First-principles data

| Formula | Case | Theory | Remark | Change in work function on coating [eV] |
|---|---|---|---|---|
| bare Ta(110) surface | ordered monolayer of the alcohol C18H38O (R-OH → RO* + ½ H2, R = octadecyl), packing density 5.21 molecules/nm², 2 per supercell | BEEF-vdW on rev-vdW-DF2 geometries | this kind of calculation missed its lab check; such changes were mostly too negative | -2.50 |